First-principles data

optB86b-vdW on r²SCAN geometries predicts that vacancy-assisted Cu migration in orthorhombic titanium silicide (TiSi) in Pnma (Ti-site substitution plus Ti vacancy, b < c < a cell convention) (remark: not checked against measurements) has a solute–vacancy binding energy (positive = attractive) of 0.26 eV.

DD-PBE0 on HSE06 geometries gives the (S_O–N_O) defect complex in m-HfO2 (charge 0, spin 1/2, on the O site with 4 Hf at a mean 2.20 Å and the O site with 3 Hf at a mean 2.08 Å, about C1 symmetry, nucleus: Hf with 5 O at 2.06 to 2.25 Å, 1 N at 2.18 Å and 1 S at 2.59 Å, 2.18 Å from the atom with the most spin) (remark: this charge is never the stable one) a local spin population from Voronoi analysis of 0.001 electrons.

r²SCAN gives the Ti_i defect in hexagonal niobium nitride (NbN) in P-6m2 (remark: not checked against measurements) a dissolution energy of Ti, referenced to bulk Ti of 9.63 eV.

rev-vdW-DF2 gives the band of the O-H stretch of hydrogen-bonded OH bonded to Si (one mode per cell) at the reacting site before the step O-HfCl3* + H2Se → O-HfCl2(SeH)* + HCl (earlier: HfCl4 binds at O-H and loses Cl as HCl) on hydroxylated α-cristobalite SiO2(101) (single silanols, 4.9 OH/nm²) (computational cell 1.6 nm² in area) (remark: such values missed their lab check in r2SCAN+rVV10) a harmonic vibrational wavenumber ν̃ of 3487 cm-1.

RPBE//rev-vdW-DF2 predicts that cyclo[C(CH2CH3)(SiI3)CHCHCHCH]* → EtCp* + SiI3* on Co/Si-terminated CoSi2(110) (remark: the reactant is unbound in this method, so this means little) has an activation energy (Ea) relative to the adsorbed reactant state of 1.38 eV.

HSE06 on r²SCAN+rVV10 geometries predicts that monoclinic (P21/c) ZrO2 (clamped to the polar phase's (011) plane at +1% biaxial strain, in its own lowest orientation) (remark: not checked against measurements) has a highest occupied energy level vs. that of the ferroelectric Pca2_1 film, aligned on the anions of -0.12 eV and a conduction band edge relative to that of the polar Pca21 film, with levels aligned at the anions of -0.26 eV.

ωB97M-V/SMD//B3LYP-D4 predicts that the aqueous cleavage of the Si-H bond of Si(SiH3)F2-H (a cluster model of silicon) by water (helped by H3PO4) (3 further explicit waters, etchant at 1 mol/L, associative path) (remark: this method missed its lab check) has a relative electronic energy of the pre-reactive complex (separated reactants set to zero) of -39.6 kJ mol⁻¹, an electronic energy of TS1 (Si–O bond formation and H transfer) relative to the separated reactants of 5.0 kJ mol⁻¹, an electronic energy of the adduct intermediate relative to the separated reactants of -24.1 kJ mol⁻¹, an electronic energy of TS2 (Si–H bond cleavage and H transfer) relative to separated reactants of 30.8 kJ mol⁻¹ and an electronic energy of the post-reactive complex measured from the reactants at infinite separation of -100.4 kJ mol⁻¹.

HSE06 gives the (Sc_Ga–Fe_Ga) defect complex in gallium nitride (GaN) (Q = +1, S = 2, ~C1) a spin population summed over all Fe atoms of 3.74 electrons, a spin population summed over all Ga atoms of 0.13 electrons, a spin population summed over all N atoms of 0.13 electrons and a spin population summed over all Sc atoms of 0.00 electrons.

HSE06 on r²SCAN geometries gives an ordered alloy formed by replacing 1 out of every 8 N atoms with C in aluminum nitride (AlN) in P63mc (wurtzite-type Al8N7C, charge-neutral Cm cell, uniaxial tensile stress along [0001]) (remark: the structure may change to another form before the highest stress; the cell distorts with no load, and only one orientation of that was followed; on a coarse k-mesh that may miss the band edges) a band gap at the r2SCAN peak stress (highest occupied to lowest unoccupied level, zero if the solute adds carriers) of 0.00 eV.

r²SCAN ΔSCF predicts that the O atom (of those within 4 Å) whose 1s level changes most at an O vacancy holding one H (charge -1; with two electrons trapped on metals) in amorphous In-Ga-Zn oxide (In:Ga:Zn = 1:3:6) (remark: not checked against measurements; a learned potential made the glass; some sites may ionize in a larger cell; some sites aren't minima in HSE06; some sites include a lasting rearrangement of the glass; most sites are probably less stable than at charge +1) has an O 1s XPS BE shift variability between sites (1 SD, n = 31) of 0.39 eV.

harmonic transition-state theory on r²SCAN+rVV10//rev-vdW-DF2 gives the reaction CH3OH* → CH3* + OH* on Rh(211) precovered with 1.7 (EtCp) per nm² (1.78 nm² cell) (remark: the same calculation in rev-vdW-DF2 missed its lab check on clean surfaces' barriers; a lower path, on which other bonds change too, may exist; the slab's lower magnetic state isn't used) a log₁₀ of the forward rate constant kf (s⁻¹) at 200 °C of -3.8, a log₁₀ of the forward rate constant kf (s⁻¹) at 300 °C of -0.9, a log₁₀ of the forward rate constant kf (s⁻¹) at 400 °C of 1.2, a 300 °C reverse rate constant per site at unit coverages, log10(k/s⁻¹) of -11.1 and a log10 of the reactive sticking probability at 300 °C, assuming no blocking by the layer of -9.3.

r²SCAN predicts that an O atom (bonded to 3 In at 2.03 to 2.17 Å) in a-InGaZnO (In:Ga:Zn = 4:1:1) (quenched, defect-free, sample ID 6) (remark: such values missed their lab check; a learned potential made the glass) has a nuclear quadrupole coupling constant C_Q of ¹⁷O of 4.75 MHz and an electric-field-gradient (EFG) asymmetry η of 0.18.

transition-state theory on PBEsol with r²SCAN+rVV10's prefactor predicts that a single Mn adatom at an A step (with a square microfacet) of Mg(0001) (remark: the same calculation in r2SCAN+rVV10 missed its lab check on barriers; the adatom is metastable, as it's lower once it enters or rearranges the surface) has a per-path rate constant for interlayer hopping down the step at 25 °C of 9.6e+07 s⁻¹, a per-path rate constant for interlayer hopping down the step at 100 °C of 7e+08 s⁻¹, a per-path rate constant for interlayer hopping down the step at 250 °C of 6.8e+09 s⁻¹ and a per-path rate constant for interlayer hopping down the step at 400 °C of 2.4e+10 s⁻¹.

B3LYP-D4/C-PCM gives intermediate 2 of the F⁻-induced Si-O bond cleavage of Si(OSiH3)F2-OSiH3, a cluster model of SiO2, in water (6 further explicit waters, etchant at 1 mol/L, associative path; at this point: adduct) a Si–O(leaving group) distance of 1.748 Å.

r²SCAN predicts that an O atom (bonded to 1 Ga and 3 Zn; 2.77 Å from the defect) at an O vacancy holding two H (charge 0; as two H on metals; the missing O was bonded to 2 Ga and 1 Zn; nearest metals Zn at 1.7 Å, Ga at 2.3 Å, Ga at 2.3 Å, Zn at 3.4 Å and Ga at 3.4 Å) in amorphous Ga-Zn oxide (Ga:Zn = 1:2) (remark: such values missed their lab check; a learned potential made the glass) has a nuclear quadrupole coupling constant C_Q of ¹⁷O of -2.49 MHz and an electric-field-gradient (EFG) asymmetry η of 0.32.

transition-state theory on r²SCAN+rVV10 gives a single W adatom at a B step (with a triangular microfacet) of Cu(111) (remark: this method missed its lab check on barriers; the adatom is metastable, as it's lower once it enters or rearranges the surface; functionals disagree on its spin) a hop frequency per pathway along the bottom of the step at 25 °C of 3.2e+07 s⁻¹, a hop frequency per pathway along the bottom of the step at 100 °C of 2.8e+08 s⁻¹, a hop frequency per pathway along the bottom of the step at 250 °C of 3.3e+09 s⁻¹ and a hop frequency per pathway along the bottom of the step at 400 °C of 1.3e+10 s⁻¹.

r²SCAN predicts that beryllium and hafnium co-doped zinc blende AlN, 12.5 at.% Be and 12.5 at.% Hf on the cation sublattice (zero pressure, one Al36Be6Hf6N48 SQS) (remark: not checked against measurements) has a unit-cell edge length a of 4.403 Å.

rev-vdW-DF2 gives the H2* → 2H* step on Ir(211) precovered with hexafluoroacetylacetonate (hfac) at 2.2 per nm² (1.82 nm² cell, hfac: hexafluoroacetylacetonate) (remark: this method missed its lab check on clean surfaces' barriers; any barrier to entering the layer is left out; the saddle is mainly another motion than the bond's breaking) a transition-state energy relative to the gas-phase reactant of -0.24 eV.

HSE06 predicts that the P_S defect in zincblende SZn (μ_tot(q = 0) = 1 μB, μ_tot(q = -1) = 0 μB) (remark: such energies were too low in their lab check) has a vertical emission energy for radiative capture of an electron by the defect in charge state 0 of 2.01 eV, a vertical defect-to-conduction-band transition energy, initial charge -1 of 2.93 eV, a vertical PL energy, valence band hole captured by the defect at q = -1 of 0.45 eV and a vertical photoionization energy for hole emission from charge state 0 of 1.37 eV.

rev-vdW-DF2//r²SCAN+rVV10 gives the removal of one surface atom as InCl3(g) on amorphous InGaZnO4 with 7.7 oxygen atoms per nm² of its clean surface exchanged for chlorine at 2 Cl per O (periodic surface cell, 1.16 nm² in area) (remark: not checked against measurements; a rebuilt layer, which a real surface needn't reach; an upper bound; one patch of a glass that a learned potential made) a ΔE_rem (minimum over sites found, any ligands supplied by the surface) of 1.60 eV.

r²SCAN+rVV10 + harmonic transition-state theory on rescaled r²SCAN geometries and vibrations gives migration of the I interstitial in cubic titanium carbide (TiC) in Fm-3m (resting configuration: I substitutes for C and expels it, in I2 gas at 1 bar, ideal dilute solution without compound formation) (remark: not checked against measurements; the small cell strains the interstitial, raising its energy; the small cell strains the saddle, raising its energy; a lower path may have been missed) a log₁₀ of the permeability Φ (atoms m⁻¹ s⁻¹) at 100 °C of -192.2, a log₁₀ of the permeability Φ (atoms m⁻¹ s⁻¹) at 400 °C of -98.4 and a log₁₀ of the permeability Φ (atoms m⁻¹ s⁻¹) at 800 °C of -54.8.

B3LYP-D4/C-PCM gives INT2 of the aqueous acid hydrolysis of the Si–N bond in the Si(NH2)3–NH2 silicon nitride model cluster with H3O⁺ (4 further explicit waters, etchant at 1 mol/L, associative path; at this point: adduct) a Si–N(leaving group) distance of 1.725 Å, a Si–O bond distance (new bond) of 1.785 Å and a new bond–leaving group bond angle of 94 degrees.

RPBE predicts that Al diffusion along the coincidence interface of Ir(111) with Si-terminated 3C-SiC(111) (matched at 4:3 surface cells, rotated by 30°, SiC strained by 1.9% and 1.9%) (remark: the same calculation in r2SCAN missed its lab check; an idealized interface) has an energy difference between substitutional Al and the most stable state of Al there of 0.00 eV and an E(Al_Ir + V_Ir pair) − E(most stable Al state there) of 1.12 eV.

optB86b-vdW gives a bilayer of ZrSSe (S-Zr-Se from the bottom) on SnSe2 in AbC BcA stacking (sites lettered from the bottom, anions in capitals, strained to a common lattice) (remark: not checked against measurements) a VB edge position relative to E_vac on the upper side of -5.954 eV and an E_CBM − E_vac (top side) of -5.473 eV.